{"formula": "Ba₆Hf₃O₁₀(O₂)₂", "sg": "C2/c, no. 15", "xc": "r²SCAN+rVV10", "modulus of rigidity [GPa]": 70, "E [GPa]": 177}
{"formula": "Ba₂NiPtO₆ (barium nickel platinum oxide)", "sg": "R3̄m, no. 166", "xc": "r²SCAN+U", "remark": "the magnetic order is undecided", "maximum local magnetic moment [Bohr magnetons]": 1.67, "spontaneous magnetization [T]": 0.00, "spin polarization ratio at the Fermi energy (absolute value) [%]": 100, "energy advantage of parallel spin alignment over the best alternative arrangement [meV per magnetic atom]": 2}
{"formula": "Rb₂ZnSiH₆", "sg": "P6₃mc, no. 186", "xc": "hybrid DFT (HSE06)", "calculated VBM–CBM gap [eV]": 4.24}
{"formula": "BaYCuS₃ (barium yttrium copper sulfide)", "sg": "Cmcm, no. 63", "xc": "hybrid DFT (HSE06)", "calculated VBM–CBM gap [eV]": 2.11}
{"formula": "Ti₃Cr₂Ge₃ (titanium chromium germanide)", "sg": "P6₃/mcm, no. 193", "case": "(112̄2) slab", "xc": "DFT (r2SCAN)", "work function φ [eV]": 4.21}
{"formula": "OsSbS", "sg": "Fdd2, no. 43", "xc": "r²SCAN+rVV10", "formation enthalpy [eV per atom]": -0.32}
{"formula": "Cu₂VBr₅ (copper vanadium bromide)", "sg": "Cm, no. 8", "xc": "DFT (r2SCAN)", "density ρ [g/cc]": 4.76, "decomposition energy ΔEd (compound minus competing phases) [meV per atom]": 23, "atomization energy per atom [eV per atom]": 3.14, "N(EF) [per eV per atom]": 0.45}
{"formula": "intermetallic NbNi₈InGa₆", "sg": "Pm3̄m, no. 221", "xc": "r²SCAN+rVV10", "modulus of rigidity [GPa]": 50, "E [GPa]": 136}
{"formula": "ScHfAsP", "sg": "P4/nmm, no. 129", "xc": "r²SCAN+rVV10", "density ρ [g/cc]": 7.25, "decomposition energy ΔEd (compound minus competing phases) [meV per atom]": 40, "atomization energy per atom [eV per atom]": 5.87, "N(EF) [per eV per atom]": 0.26}
{"formula": "Ba₂CuGaS₄ (barium copper gallium sulfide)", "sg": "I4̄, no. 82", "xc": "hybrid DFT (HSE06)", "magnetic moment per atom [μB/atom]": 0.00}
{"formula": "ZrGe₂ (zirconium germanide)", "sg": "Cmcm, no. 63", "case": "point defect Hᵢ", "xc": "DFT (r2SCAN)", "E_bind (single H interstitial) [eV]": -1.06, "effective volume of one added hydrogen atom [Å³]": 5.0, "change in total magnetization of the cell upon insertion of one H atom [Bohr magnetons]": 0.00}
{"formula": "Cr₂Mo₃O₁₂ (chromium molybdenum oxide)", "sg": "C2/c, no. 15", "xc": "DFT (r2SCAN)", "density ρ [g/cc]": 3.44, "decomposition energy ΔEd (compound minus competing phases) [meV per atom]": -27, "atomization energy per atom [eV per atom]": 5.61}
{"formula": "Hf₁₂O₂₃ (hafnium oxide)", "sg": "Cm, no. 8", "case": "point defect Va_Hf⁰", "xc": "DFT (r2SCAN)", "M_tot(with vacancy) − M_tot(pristine) [Bohr magnetons]": 0.00}
{"formula": "Hf₇Rh₂B₁₁ (hafnium rhodium boride)", "sg": "Cmcm, no. 63", "case": "(010) slab", "xc": "RPBE", "E_ads(O) from RPBE [eV]": -0.60, "OH adsorption energy using the revised PBE functional of Hammer, Hansen and Nørskov [eV]": -0.14, "O adsorption energy minus OH adsorption energy (RPBE) [eV]": -0.46}
{"formula": "intermetallic Fe₃NiAl₄", "sg": "Pmma, no. 51", "xc": "DFT (r2SCAN)", "maximum local magnetic moment [Bohr magnetons]": 2.11, "spontaneous magnetization [T]": 0.00, "spin polarization ratio at the Fermi energy (absolute value) [%]": 0.00, "energy advantage of parallel spin alignment over the best alternative arrangement [meV per magnetic atom]": -34}
{"formula": "Ti₅CuSb₃ (titanium copper antimonide)", "sg": "P6₃/mcm, no. 193", "case": "point defect Oᵢ", "xc": "DFT (r2SCAN)", "E_bind (single O interstitial) [eV]": 2.41, "effective volume of one added oxygen atom [Å³]": 10.6, "change in total magnetization of the cell upon insertion of one O atom [Bohr magnetons]": 0.00}
{"formula": "Cs₃K(SO₄)Te", "sg": "R3m, no. 160", "xc": "hybrid DFT (HSE06)", "magnetic moment per atom [μB/atom]": 0.00}
{"formula": "Be₉Sc₂N₈ (beryllium scandium nitride)", "sg": "P6₃/mmc, no. 194", "xc": "DFT (r2SCAN)", "bulk modulus B [GPa]": 216}
{"formula": "Au2CuAl", "sg": "Fm-3m", "xc": "DFT-PBEsol", "calculated VBM–CBM gap [eV]": 0.00}
{"formula": "β-Al₂TiO₅", "sg": "Cmcm, no. 63", "lab value": "formation enthalpy = -2625.5 kJ/mol (298 K)", "xc": "DFT (r2SCAN)", "formation enthalpy [eV per atom]": -3.31}
{"formula": "Y7V8O24", "sg": "Cm", "xc": "DFT (r2SCAN)", "magnetic moment per atom [μB/atom]": 0.33}
{"formula": "InAl₂P₃ (indium aluminum phosphide)", "sg": "Cmc2₁, no. 36", "case": "point defect Si_P", "xc": "r²SCAN+rVV10, against HSE06's band edges", "acceptor ionisation energy (EA − EV) [eV]": 0.73, "ionization energy of the deepest defect level, measured from the nearer band edge [eV]": 0.73}
{"formula": "Ti₂W₂AlC₃ (titanium tungsten aluminum carbide)", "sg": "P6₃/mmc, no. 194", "xc": "r²SCAN, harmonic", "frequency of the lowest-lying optic mode at the Brillouin-zone centre (r²SCAN, imaginary taken as negative) [cm^-1]": 50, "highest Γ-point phonon frequency without LO-TO splitting (r2SCAN) [cm^-1]": 742, "r2SCAN frequency of the softest cell-doubling mode (imaginary shown as negative) [cm^-1]": 29, "r²SCAN minimum phonon frequency (negative if imaginary, otherwise set to 0) [cm^-1]": 0, "ω_max (r2SCAN) [cm^-1]": 742, "r²SCAN mean phonon frequency [cm^-1]": 387}
{"formula": "MgBeF4", "sg": "I-4", "xc": "hybrid DFT (HSE06)", "volume [Å³/atom]": 20.0}
{"formula": "Ni6Ru2Al7Si2", "sg": "P-31m", "xc": "DFT (r2SCAN)", "volume [Å³/atom]": 12.3}
{"formula": "intermetallic TaPt", "sg": "P4/mmm, no. 123", "case": "(100) slab", "xc": "DFT (r2SCAN)", "surface formation energy [J/m2]": 2.85}
{"formula": "Ba₂IrNbO₆ (barium iridium niobium oxide)", "sg": "Fm3̄m, no. 225", "xc": "hybrid DFT (HSE06)", "formation enthalpy [eV per atom]": -2.46}
{"formula": "BaSiO₃", "sg": "P6₃/mmc, no. 194", "xc": "DFT (r2SCAN)", "DOS effective mass of electrons mde [mₑ]": 1.89, "hole density-of-states effective mass [mₑ]": 3.10, "minimum energy separation to the next conduction band for states near the CBM [eV]": 0.00, "lightest principal electron mass [mₑ]": 0.64, "largest principal value of the conduction-band effective mass tensor [mₑ]": 0.84, "abs(Ec↑ − Ec↓) [eV]": 0.00}
{"formula": "intermetallic Li₄BaZn", "sg": "Pmmm, no. 47", "case": "(010) slab", "xc": "DFT (r2SCAN)", "meta-GGA (r2SCAN) adsorption energy for *N [eV]": -1.58}
{"formula": "YCu₁₆In₈B₇Se₃₂", "sg": "P4̄, no. 81", "xc": "r²SCANh", "formation enthalpy [eV per atom]": -0.45}
{"formula": "Cu3Ta7O19", "sg": "P63/m", "case": "no spin", "xc": "DFT (r2SCAN)", "density ρ [g/cc]": 8.61, "atomization energy per atom [eV per atom]": 6.86}
{"formula": "LiBaAs (lithium barium arsenide)", "sg": "P6₃/mmc, no. 194", "xc": "hybrid DFT (HSE06)", "calculated smallest valence-to-conduction band separation at the same k-point [eV]": 1.54, "calculated E_gap with SO coupling [eV]": 1.44}